compound & symmetry & functional & elastic constant C33 [GPa] & elastic constant C44 [GPa] & Poisson's ratio (Hill average) & longitudinal speed of sound in a polycrystal [km/s] & transverse speed of sound in a polycrystal [km/s] & elastic Debye temperature [K] \\
\hline
MgB$_{2}$GeN$_{4}$ & I$\bar{4}$2m, #121 & hybrid DFT (HSE06) & 496.4 & 185.2 & 0.247 & 10.47 & 6.068 & 986.6 \\